Computed values

the reaction Rh(hfac)(CO)$_2$* → Rh(hfac)(CO)* + CO* on Rh(211) precovered with 5.6 O per nm² (1.78 nm² cell, hfac: hexafluoroacetylacetonate) was studied in r²SCAN+rVV10//rev-vdW-DF2 (remark: the same calculation in rev-vdW-DF2 missed its lab check on clean surfaces' barriers; the slab's lower magnetic state isn't used; it binds differently on the clean surface), where its energy of the transition state less that on the clean surface, both relative to the gas equals 2.08 eV.

Within rev-vdW-DF2, Ni(CO)$_4$* → Ni(CO)$_3$* + CO* on the (110) face of NiAl, Al/Ni-terminated, with 5.3 CH$_3$ nm⁻² preadsorbed (periodic surface cell of 0.94 square nanometres) (remark: this method missed its lab check on clean surfaces' barriers; the clean surface was searched harder than the layer; the clean surface's value is doubtful) is found to have an energy of the transition state less that on the clean surface, both relative to the gas of 0.24 eV.

Within RPBE//rev-vdW-DF2, the reaction N2O* → NO* + N* on Ir(111) precovered with 7.8 Cl per nm² (1.03 nm² cell) (remark: the search may have missed a lower arrangement of the layer; an earlier saddle may be higher; it binds differently on the clean surface) is found to have an energy of the transition state less that on the clean surface, both relative to the gas of 1.17 eV.

Within optB88-vdW//rev-vdW-DF2, the surface step Al(C$_2$H$_5$)$_3$(ads) → Al(C$_2$H$_5$)$_2$(ads) + C$_2$H$_5$(ads) on Al/Sc-terminated Al$_3$Sc(111) with a preadsorbed Br coverage of 6.9 nm⁻² (periodic surface cell of 1.16 square nanometres) (remark: the same calculation in rev-vdW-DF2 missed its lab check on clean surfaces' barriers; it binds differently on the clean surface) is found to have an energy of the transition state less that on the clean surface, both relative to the gas of 1.52 eV.

the reaction Ru(Me-amd)2(CO)2* → Ru(Me-amd)2(CO)* + CO* on Al-terminated RuAl(100) precovered with 22.3 Ru per nm² (1.61 nm² cell, Me-amd: N,N'-dimethylacetamidinate) was studied in RPBE//rev-vdW-DF2 (remark: the program warned about an electronic state; the search may have missed a lower arrangement of the layer; it binds differently on the clean surface), where its energy of the transition state less that on the clean surface, both relative to the gas equals -3.61 eV.

Si$_3$H$_8$* dissociation into SiH$_3$SiH$_2$SiH$_2$* and H* on Si-terminated Mo$_3$Si(110) with 17.0 preadsorbed O atoms per nm² (periodic surface cell of 1.35 square nanometres) was studied in optB88-vdW//rev-vdW-DF2 (remark: the same calculation in rev-vdW-DF2 missed its lab check on clean surfaces' barriers; the layer has a lower arrangement that the search missed; the surface itself rearranges; counts from the reactant's rearranged layer; the top may be too high, as its layer is in a higher form than the reactant's; the search may have missed a lower arrangement of the layer; may include a further rebuilding of the surface; a lower path, on which other bonds change too, may exist; it binds differently on the clean surface), where its energy of the transition state less that on the clean surface, both relative to the gas equals 2.21 eV.

Within RPBE//rev-vdW-DF2, the reaction Co(CO)$_3$(NO)* → Co(CO)$_3$* + NO* on Si-terminated CoSi$_2$(111) precovered with 2.7 N(CH$_3$)$_2$ per nm² (periodic surface cell of 1.12 square nanometres) (remark: the clean surface's value is doubtful; DFT didn't follow the whole path) is found to have an energy of the transition state less that on the clean surface, both relative to the gas of 0.43 eV.

the reaction Ru(C6H6)(chd)* + O* → Ru(cyclo[CCHCHCHCHCH])(chd)* + OH* on Ru(0001) precovered with 7.5 O per nm² (1.59 nm² cell, chd: 1,3-cyclohexadiene) was studied in rev-vdW-DF2 (remark: this method missed its lab check on clean surfaces' barriers; a lower path, on which other bonds change too, may exist; the clean surface's cell may differ in width), where its energy of the transition state less that on the clean surface, both relative to the gas equals 1.16 eV.

SiH$_3$N(CH$_3$)$_2$* dissociation into SiH$_2$N(CH$_3$)$_2$* and H* on Si-terminated NbSi$_2$(10-12) with 6.5 preadsorbed Br atoms per nm² (periodic surface cell of 1.53 square nanometres) was studied in rev-vdW-DF2 (remark: this method missed its lab check on clean surfaces' barriers; the surface itself rearranges; the layer rearranges into a higher form than its reference, and a lower one may exist; getting through the layer probably has a higher barrier; it binds differently on the clean surface), where its energy of the transition state less that on the clean surface, both relative to the gas equals 1.67 eV.

Within rev-vdW-DF2, the reaction H2O* + O* → 2 OH* on Ni/Si-terminated NiSi(111) precovered with 13.0 O per nm² (1.16 nm² cell) (remark: this method missed its lab check on clean surfaces' barriers; the layer has a lower arrangement that the search missed; the surface itself rearranges; the layer rearranges into a lower form than its reference; may include a further rebuilding of the surface; the top lies below the separated reactants or products) is found to have an energy of the transition state less that on the clean surface, both relative to the gas of -2.00 eV.

the elementary step CH$_3$CH(CH$_3$)OH* → CH$_3$C(CH$_3$)OH* + H* on C$_6$H$_6$-covered Mo(110) with 1.7 preadsorbed C$_6$H$_6$ per nm² (periodic surface cell of 1.75 square nanometres) was studied in rev-vdW-DF2 (remark: this method missed its lab check on clean surfaces' barriers; the clean surface's cell may differ in width), where its energy of the transition state less that on the clean surface, both relative to the gas equals 0.25 eV.

Within RPBE//rev-vdW-DF2, the dissociation of adsorbed WOCl$_4$ into adsorbed WOCl$_3$ and Cl on W-covered, Si-terminated tetragonal WSi$_2$(112) (18.5 W nm⁻²) (periodic surface cell of 1.24 square nanometres) (remark: the layer is metastable; the clean surface was searched harder than the layer; the clean surface's value is doubtful; further bonds break past the saddle; the top lies below the separated reactants or products) is found to have an energy of the transition state less that on the clean surface, both relative to the gas of -4.97 eV.

the elementary step PtF$_6$* → PtF$_5$* + F* on the H-precovered (2.5 per nm²) Si-terminated PtSi(011) surface, axes b < a < c (periodic surface cell of 1.58 square nanometres) was studied in RPBE//rev-vdW-DF2 (remark: the clean surface's value is doubtful; further bonds break past the saddle), where its energy of the transition state less that on the clean surface, both relative to the gas equals -0.03 eV.

the reaction AlCl3* → AlCl2* + Cl* on Al-terminated γ-TiAl(110) precovered with 6.6 I per nm² (periodic surface cell of 1.37 square nanometres) was studied in optB88-vdW//rev-vdW-DF2 (remark: the same calculation in rev-vdW-DF2 missed its lab check on clean surfaces' barriers; the barrier may be far too high, as the path may not begin at the reactant's lowest pose; the surface itself rearranges; may include a further rebuilding of the surface; it binds differently on the clean surface), where its energy of the transition state less that on the clean surface, both relative to the gas equals 1.81 eV.

CH$_2$CO* → CH$_2$* + CO* on MnP-type RhSi(011) (axes b < a < c), Si termination, 15.2 Si per nm² precoverage (periodic surface cell of 1.58 square nanometres) was studied in RPBE//rev-vdW-DF2 (remark: the clean surface was searched harder than the layer), where its energy of the transition state less that on the clean surface, both relative to the gas equals 0.58 eV.

the reaction Ti(C6H6)2* → Ti(cyclo[CCHCHCHCHCH])(C6H6)* + H* on Si-terminated C54-TiSi2(111) precovered with 8.8 Cl per nm² (periodic surface cell of 1.82 square nanometres) was studied in rev-vdW-DF2 (remark: this method missed its lab check on clean surfaces' barriers; the layer has a lower arrangement that the search missed; the barrier may be far too high, as the path may not begin at the reactant's lowest pose; the surface itself rearranges; the layer rearranges into a higher form than its reference, and a lower one may exist; may include a further rebuilding of the surface; only an estimate, as no saddle converged; it binds differently on the clean surface), where its energy of the transition state less that on the clean surface, both relative to the gas equals 0.16 eV.

TaCl$_5$* dissociation into TaCl$_4$* and Cl* on Si-terminated TaSi$_2$(10-12) with 13.8 preadsorbed H atoms per nm² (periodic surface cell of 1.53 square nanometres) was studied in rev-vdW-DF2 (remark: this method missed its lab check on clean surfaces' barriers; the surface itself rearranges; it binds differently on the clean surface), where its energy of the transition state less that on the clean surface, both relative to the gas equals 1.55 eV.

the reaction NiCp(NO)* → Ni(Cp)* + NO* on Ni-terminated δ-Ni2Si(100) (axes b < a < c) precovered with 5.7 CH3 per nm² (periodic surface cell of 1.05 square nanometres) was studied in r²SCAN+rVV10//rev-vdW-DF2 (remark: the same calculation in rev-vdW-DF2 missed its lab check on clean surfaces' barriers; the layer rearranges into a higher form than its reference, and a lower one may exist; DFT didn't follow the whole path; it binds differently on the clean surface), where its energy of the transition state less that on the clean surface, both relative to the gas equals 1.65 eV.

the elementary step SiCl$_2$* → SiCl* + Cl* on CoSi(100) (Co/Si termination, O precoverage 10.2 nm⁻²) (periodic surface cell of 1.17 square nanometres) was studied in optB88-vdW//rev-vdW-DF2 (remark: the same calculation in rev-vdW-DF2 missed its lab check on clean surfaces' barriers; the saddle has no imaginary mode on a rigid slab; the surface itself rearranges; counts from the reactant's rearranged layer; may include a further rebuilding of the surface; the top lies below the separated reactants or products), where its energy of the transition state less that on the clean surface, both relative to the gas equals -0.21 eV.

the surface step Al(CH$_3$)$_3$(ads) → Al(CH$_3$)$_2$(ads) + CH$_3$(ads) on Al/Rh-terminated RhAl(110) with a preadsorbed Cl coverage of 5.9 nm⁻² (periodic surface cell of 1.01 square nanometres) was studied in r²SCAN+rVV10//rev-vdW-DF2 (remark: the same calculation in rev-vdW-DF2 missed its lab check on clean surfaces' barriers; the layer rearranges into a higher form than its reference, and a lower one may exist; the clean surface's value is doubtful), where its energy of the transition state less that on the clean surface, both relative to the gas equals 0.93 eV.

Within optB88-vdW//rev-vdW-DF2, the reaction AlH(CH3)2* → Al(CH3)2* + H* on Al-terminated θ-CuAl2(001) precovered with 6.8 I per nm² (1.46 nm² cell) (remark: the same calculation in rev-vdW-DF2 missed its lab check on clean surfaces' barriers; the surface itself rearranges; the layer rearranges into a higher form than its reference, and a lower one may exist; it binds differently on the clean surface) is found to have an energy of the transition state less that on the clean surface, both relative to the gas of 0.69 eV.